| formula | space group | case | method | result |
|---|---|---|---|---|
| W3Si4 | No. 139 | (110) face, outermost layer W3Si4, subsurface W3Si4 | DFT (r2SCAN) | electron work function 4.42 eV |
| Lu2ZrO5 | No. 63 | F dopant on an O site (FO), 8f (0, 0.05, 0.62), growth conditions giving the lowest defect formation energy | r²SCAN with HSE06 band edges | ΔH_f (E_F = E_VBM + E_g/2) -0.97 eV |